Simulation summary

| Crystal | Space group | System | Theory | Remark | True tensile stress at 1% strain [GPa] | True tensile stress at 2.5% strain [GPa] | True tensile stress at 3.1% strain [GPa] |
|---|---|---|---|---|---|---|---|
| AlN | P63mc | ordered alloy with C on 1 of 8 N sites, wurtzite structure, neutral Al8N7C cell of symmetry Cm, in tension along [0001], other stresses relaxed | r2SCAN | the cell distorts with no load, and only one orientation of that was followed | 2.52 | 6.42 | 7.93 |